Computed values

Calculations on AsF3 in P63/mmc with PBEsol yield an onset energy of strong light absorption (abs. coeff. 10/μm) of 3.821 eV, a 589 nm reflectivity of 17.80 %, a real refractive index (589 nm) of 2.459, an extinction coefficient at 589 nm of 0.000, a real refractive index (193 nm) of 2.490 and an extinction coefficient at 193 nm of 2.605.

With SCAN, we obtain for orthorhombic perovskite yttrium orthoscandate (ε_[100] = +1.5%, uniaxial) an onset energy of strong light absorption (abs. coeff. 10/μm) of 5.377 eV, a 589 nm reflectivity of 12.96 %, a real refractive index (589 nm) of 2.125, an extinction coefficient at 589 nm of 0.000, a real refractive index (193 nm) of 2.829 and an extinction coefficient at 193 nm of 0.989.